Computed values

compound; case; method; remark; result
In-Ga-Zn oxide (amorphous, 1:3:2 metal atomic ratio); "Zn atom (bonded to 4 O; 3.33 Å from the defect) at interstitial H (charge +1; as a hydroxyl; nearest metals Ga at 2.4 Å, Zn at 2.6 Å, In at 3.0 Å, Ga at 3.1 Å and Zn at 3.3 Å)"; r2SCAN meta-GGA; "such values missed their lab check; a learned potential made the glass"; "⁶⁷Zn quadrupole coupling constant (C_Q) 32.2 MHz; asymmetry η_Q of the quadrupole coupling tensor 0.46"
amorphous In-Ga-Zn oxide (In:Ga:Zn = 1:1:2); "Zn atom (bonded to 4 O; 3.05 Å from the defect) at an O vacancy (charge +2; the missing O was bonded to 1 Ga and 3 Zn; nearest metals Zn at 1.7 Å, Zn at 2.4 Å, Ga at 2.4 Å, Zn at 3.0 Å and Ga at 3.3 Å)"; HSE06 on r2SCAN geometries; "such values missed their lab check; a learned potential made the glass; includes a lasting rearrangement of the glass"; ⁶⁷Zn quadrupole coupling constant (C_Q) 28.5 MHz
amorphous In-Zn oxide (In:Zn = 1:3); "Zn atom (bonded to 4 O; 3.64 Å from the defect) at an O vacancy (charge +2; the missing O was bonded to 4 Zn; nearest metals Zn at 1.9 Å, Zn at 2.1 Å, Zn at 2.4 Å, Zn at 2.9 Å and Zn at 2.9 Å)"; LAK on r2SCAN geometries; "such values missed their lab check; a learned potential made the glass"; ⁶⁷Zn quadrupole coupling constant (C_Q) -19.3 MHz
Ga-Zn-O in the amorphous phase (Ga:Zn at. ratio 1:2); "Zn atom (bonded to 4 O; 3.58 Å from the defect) at interstitial H (charge -1; as H on metal; nearest metals Zn at 1.6 Å, Ga at 2.9 Å, Zn at 3.0 Å, Zn at 3.2 Å and Ga at 3.4 Å)"; r2SCAN meta-GGA; "such values missed their lab check; a learned potential made the glass; usually not the lowest form at this charge"; "⁶⁷Zn quadrupole coupling constant (C_Q) -21.7 MHz; asymmetry η_Q of the quadrupole coupling tensor 0.45"
Ga-Zn-O in the amorphous phase (Ga:Zn at. ratio 1:5); "Zn atom (bonded to 4 O; 3.29 Å from the defect) at interstitial H (charge -1; as a hydroxyl; nearest metals Zn at 2.5 Å, Zn at 2.6 Å, Zn at 2.7 Å, Zn at 2.8 Å and Zn at 2.9 Å)"; HSE06 on r2SCAN geometries; "such values missed their lab check; a learned potential made the glass; metals trap two of the electrons, and in HSE06 such forms are almost never as stable as charge +1; includes a lasting rearrangement of the glass"; ⁶⁷Zn quadrupole coupling constant (C_Q) -16.1 MHz
In-Zn-O in the amorphous phase (In:Zn at. ratio 1:5); Zn atom (bonded to 4 O at 1.91 to 2.06 Å), undefected host, quenched structure no. 5; r2SCAN with semicore states; "such values missed their lab check; a learned potential made the glass"; ⁶⁷Zn quadrupole coupling constant (C_Q) 16.3 MHz
In-Ga-Zn oxide (amorphous, 2:1:3 metal atomic ratio); "Zn atom (bonded to 4 O; to 5 O without the defect; 2.04 Å from the defect) at an O vacancy (charge 0; the missing O was bonded to 1 In and 3 Zn; nearest metals In at 1.4 Å, Zn at 1.9 Å, Zn at 2.0 Å, Zn at 2.2 Å and Zn at 3.2 Å)"; r2SCAN meta-GGA; "such values missed their lab check; a learned potential made the glass"; "⁶⁷Zn quadrupole coupling constant (C_Q) 22.7 MHz; asymmetry η_Q of the quadrupole coupling tensor 0.13"
In-Ga-Zn oxide (amorphous, 2:3:1 metal atomic ratio); "Zn atom (bonded to 4 O; to 5 O without the defect; 2.14 Å from the defect) at an O vacancy (charge +2; the missing O was bonded to 2 Ga and 1 Zn; nearest metals Ga at 2.0 Å, Zn at 2.1 Å, Zn at 2.7 Å, Ga at 3.2 Å and Ga at 3.2 Å)"; HSE06 on r2SCAN geometries; "such values missed their lab check; a learned potential made the glass; includes a lasting rearrangement of the glass"; ⁶⁷Zn quadrupole coupling constant (C_Q) -12.3 MHz
In-Zn-O in the amorphous phase (In:Zn at. ratio 1:2); "Zn atom (bonded to 4 O; 3.28 Å from the defect) at interstitial H (charge +1; as a hydroxyl; nearest metals Zn at 2.3 Å, Zn at 2.5 Å, In at 2.7 Å, In at 2.7 Å and In at 2.7 Å)"; LAK on r2SCAN geometries; "such values missed their lab check; a learned potential made the glass"; ⁶⁷Zn quadrupole coupling constant (C_Q) 18.0 MHz
amorphous Ga-Zn oxide (Ga:Zn = 1:1); "Zn atom (bonded to 3 O; to 4 O without the defect; 1.62 Å from the defect) at an O vacancy (charge 0; the missing O was bonded to 1 Ga and 2 Zn; nearest metals Ga at 1.5 Å, Zn at 1.6 Å, Zn at 1.7 Å, Zn at 3.5 Å and Zn at 3.6 Å)"; HSE06 on r2SCAN geometries; "such values missed their lab check; a learned potential made the glass"; ⁶⁷Zn quadrupole coupling constant (C_Q) 16.3 MHz
In-Ga-Zn oxide (amorphous, 5:1:3 metal atomic ratio); "Zn atom (bonded to 5 O; 3.98 Å from the defect) at an O vacancy (charge 0; the missing O was bonded to 2 In and 2 Zn; nearest metals Zn at 1.6 Å, Zn at 1.7 Å, In at 2.0 Å, In at 2.3 Å and Ga at 3.3 Å)"; r2SCAN meta-GGA; "such values missed their lab check; a learned potential made the glass; the structure isn't a minimum in HSE06"; "⁶⁷Zn quadrupole coupling constant (C_Q) -20.2 MHz; asymmetry η_Q of the quadrupole coupling tensor 0.79"
amorphous Ga-Zn oxide (Ga:Zn = 5:1); Zn atom (bonded to 4 O at 1.92 to 2.06 Å), defect-free, quenched sample 3; r2SCAN with semicore states; "such values missed their lab check; a learned potential made the glass"; ⁶⁷Zn quadrupole coupling constant (C_Q) -13.7 MHz
amorphous Ga-Zn oxide (Ga:Zn = 2:1); "Zn atom (bonded to 4 O; 3.85 Å from the defect) at an O vacancy (charge 0; the missing O was bonded to 3 Ga; nearest metals Ga at 1.4 Å, Ga at 1.5 Å, Ga at 2.8 Å, Ga at 3.4 Å and Ga at 3.6 Å)"; HSE06 on r2SCAN geometries; "such values missed their lab check; a learned potential made the glass; includes a lasting rearrangement of the glass"; ⁶⁷Zn quadrupole coupling constant (C_Q) 13.4 MHz
In-Ga-Zn oxide (amorphous, 1:2:1 metal atomic ratio); "Zn atom (bonded to 4 O; 3.50 Å from the defect) at interstitial H (charge -1; as H on metal; nearest metals Ga at 1.7 Å, In at 2.1 Å, Zn at 3.5 Å, Ga at 3.6 Å and Ga at 3.8 Å)"; HSE06 on r2SCAN geometries; "such values missed their lab check; a learned potential made the glass; usually not the lowest form at this charge; includes a lasting rearrangement of the glass"; ⁶⁷Zn quadrupole coupling constant (C_Q) 23.8 MHz
amorphous In-Zn oxide (In:Zn = 1:1); Zn atom (bonded to 4 O at 1.94 to 2.02 Å), defect-free, quenched sample 6; LAK on r2SCAN geometries; "such values missed their lab check; a learned potential made the glass"; ⁶⁷Zn quadrupole coupling constant (C_Q) 19.5 MHz
In-Ga-Zn oxide (amorphous, 1:3:6 metal atomic ratio); "Zn atom (bonded to 4 O; 2.37 Å from the defect) at an O vacancy (charge 0; the missing O was bonded to 1 Ga and 3 Zn; nearest metals Zn at 1.4 Å, Ga at 1.6 Å, Zn at 2.4 Å, Zn at 2.6 Å and Zn at 3.3 Å)"; HSE06 on r2SCAN geometries; "such values missed their lab check; a learned potential made the glass; includes a lasting rearrangement of the glass"; ⁶⁷Zn quadrupole coupling constant (C_Q) 15.3 MHz
In-Ga-Zn oxide (amorphous, 5:1:6 metal atomic ratio); "Zn atom (bonded to 5 O; 2.61 Å from the defect) at interstitial H (charge +1; as a hydroxyl; nearest metals Zn at 2.4 Å, Ga at 2.6 Å, Zn at 2.6 Å, Zn at 2.7 Å and In at 2.8 Å)"; LAK on r2SCAN geometries; "such values missed their lab check; a learned potential made the glass; the sign means little, as η is near 1"; ⁶⁷Zn quadrupole coupling constant (C_Q) -18.2 MHz
amorphous In-Ga-Zn oxide (In:Ga:Zn = 2:1:2); Zn atom (bonded to 4 O at 1.93 to 2.04 Å), defect-free, quenched sample 6; LAK on r2SCAN geometries; "such values missed their lab check; a learned potential made the glass"; ⁶⁷Zn quadrupole coupling constant (C_Q) 21.4 MHz
amorphous InGaZnO4; "Zn atom (bonded to 4 O; 2.67 Å from the defect) at interstitial H (charge -1; as H on metal; nearest metals Ga at 1.7 Å, Zn at 1.7 Å, Zn at 2.7 Å, Ga at 3.3 Å and Ga at 3.3 Å)"; LAK on r2SCAN geometries; "such values missed their lab check; a learned potential made the glass; usually not the lowest form at this charge; includes a lasting rearrangement of the glass"; ⁶⁷Zn quadrupole coupling constant (C_Q) -20.1 MHz